Calculated properties

Crystal, System, Method, Remark, Result
"OH-terminated α-cristobalite SiO2(101), 4.9 single SiOH/nm²", "reaction O-Zr(NMe2)3* + NH3 → O-Zr(NH2)(NMe2)2* + HNMe2 (co-reactant's ligand exchange; following O-H* + Zr(NMe2)4 → O-Zr(NMe2)3* + HNMe2; the grafted Zr is bonded to one O and one OH of the surface), 1.63 nm² cell", HSE06-D3(BJ)//r²SCAN+rVV10, r2SCAN+rVV10 missed its lab check on barriers; a barrierless path may exist; a lower path may exist; other bonds change too, reverse barrier (from the adsorbed products) 2.29 eV
clean a-InGaZnO4, "etch step *Zn + *OH + HF(g) → *Zn-F + H2O(g) (HF turning OH into H2O, with its F going to Zn; once the site has reacted with 1 HF), 1.16 nm² cell", r²SCAN+rVV10, not checked against measurements; a barrierless path may exist; one patch of a glass that a learned potential made; other bonds change too; the saddle may be that of another motion, "reverse barrier (from the adsorbed products) 1.27 eV; overall barrier (largest rise from any state to a later one, desorption included) 1.81 eV"
"silicon (111) with a full monolayer of OH, one on each top-layer atom", "etch step (*Si)3Si(OH) + HCl(g) → (*Si)3SiCl + H2O(g) (HCl replacing OH), 1.15 nm² cell", HSE06-D3(BJ)//r²SCAN+rVV10, r2SCAN+rVV10 missed its lab check on barriers; a higher saddle may lie on the way; a lower path may exist; the saddle covers only a later part of the step; the saddle covers only part of the step, reverse barrier (from the adsorbed products) 0.52 eV
"amorphous Si2N2O surface with 1.7 NH2/nm², 3.4 OH/nm² and 3.4 NH/nm²", "etch step (*NH)2(*O)Si(OH) + HF(g) → (*NH)2SiF(OH) + *OH (HF breaking the Si-O back bond, with a neighbouring group of the surface as the proton's relay), at the Si that starts bonded to O at 1.62, O at 1.66, N at 1.70 and N at 1.73 Å, whose 1.66 Å bond breaks, 1.18 nm² cell", rev-vdW-DF2//r²SCAN+rVV10, "r2SCAN+rVV10 missed its lab check on barriers; a higher saddle may lie on the way; its edge-sharing tetrahedra may be unusually reactive; one patch of a glass that a learned potential made; one site of one small amorphous model; the saddle covers only a later part of the step; the saddle covers only part of the step; the surface is metastable, as it has a lower form", reverse barrier 1.94 eV